{"compound": "ScLiGaAl", "space_group": "Pmmm, No. 47", "method": "SevenNet-l3i5 (machine-learned potential)", "remark": "doubtful: it relaxed to a cell whose proportions differ from the given one's by over 8%", "bulk modulus [GPa]": 62}
{"compound": "Ti₂Rh", "space_group": "I4/mmm, No. 139", "system": "-2.4% biaxial strain in the (001) plane", "method": "r²SCAN", "volume per atom [Å^3/atom]": 14.9}